Computed values

According to PET-OMat-S (machine-learned potential), ordered CdS0.2Te0.8 (I-4, #82) (+1.12% shear strain between [001] and [110]) has an energy relative to the unstrained cell of 0.260 meV/atom and a shear stress of 0.219 GPa.
At the TPSS level, YAl2 (P6/mmm, #191) (+2% biaxial strain in the (0001) plane, other dimensions held) (remark: doubtful) shows an energy relative to the unstrained cell of 10.25 meV/atom.
According to PET-MAD-S 1.6 (machine-learned potential), RuGe2 (C2/m) (+1% uniaxial strain along [100]) has an energy relative to the unstrained cell of 1.120 meV/atom and a uniaxial stress, positive in tension of 2.313 GPa.
According to DFT-LDA, LiIrTe2 (P-3m1) (+6.75% shear strain between [11-20] and [1-100]) has an energy relative to the unstrained cell of 14.33 meV/atom and a shear stress of 3.203 GPa.
At the PET-OMAD-S (machine-learned potential) level, chalcopyrite CuAlS2 (+3% biaxial strain in the (110) plane) shows an energy relative to the unstrained cell of 14.96 meV/atom and a mean in-plane stress, positive in tension of 4.334 GPa.
According to DFT (PBEsol), Be3MgSeTe3 (R3m, #160) (-2.4% uniaxial strain along [0001], other dimensions held) has an energy relative to the unstrained cell of 5.324 meV/atom and a uniaxial stress, positive in tension of -3.125 GPa.
According to SevenNet-0 (machine-learned potential), corundum-type V2O3 (+0.8% uniaxial strain along [0001]) has an energy relative to the unstrained cell of 0.243 meV/atom and a uniaxial stress, positive in tension of 0.888 GPa.
At the PET-OMat-S (machine-learned potential) level, rutile HfO2 (+2% biaxial strain in the (001) plane, other dimensions held) shows an energy relative to the unstrained cell of 13.43 meV/atom and a mean in-plane stress, positive in tension of 8.052 GPa.
At the DFT (PBEsol) level, ordered Sc0.25Ga0.5Al0.25N (P-42m, #111) (-2.4% biaxial strain in the (100) plane, other dimensions held) shows an energy relative to the unstrained cell of 17.97 meV/atom and a mean in-plane stress, positive in tension of -10.09 GPa.
At the SCAN+rVV10 level, ordered Hf0.5Ti0.5S2 (P-3m1, #164) (+1.2% biaxial strain in the (0001) plane) shows an energy relative to the unstrained cell of 2.878 meV/atom and a mean in-plane stress, positive in tension of 1.993 GPa.
At the DFT (PBEsol) level, Al2B6N5P3 (P3m1) (-3% biaxial strain in the (0001) plane) shows an energy relative to the unstrained cell of 25.88 meV/atom and a mean in-plane stress, positive in tension of -15.19 GPa.
According to r2SCAN meta-GGA, TaRuSb (F-43m) (+3.6% uniaxial strain along [001]) has an energy relative to the unstrained cell of 14.76 meV/atom and a uniaxial stress, positive in tension of 6.741 GPa.
According to DFT-LDA, PbS2 (I4/mcm, #140) (+2.4% uniaxial strain along [100]) has an energy relative to the unstrained cell of 1.577 meV/atom and a uniaxial stress, positive in tension of 0.979 GPa.
At the vdW-DF2 level, 2H-SnS2 (P-3m1) (+1.6% uniaxial strain along [11-20], other dimensions held) shows an energy relative to the unstrained cell of 1.822 meV/atom and a uniaxial stress, positive in tension of 1.419 GPa.
At the r2SCAN meta-GGA level, LiCaCoH6 (F-43m, #216) (+2% biaxial strain in the (110) plane, other dimensions held) shows an energy relative to the unstrained cell of 2.376 meV/atom and a mean in-plane stress, positive in tension of 2.103 GPa.
At the DFT (PBEsol) level, monoclinic ZnWO4 (+1.2% uniaxial strain along [001]) shows an energy relative to the unstrained cell of 0.967 meV/atom and a uniaxial stress, positive in tension of 2.388 GPa.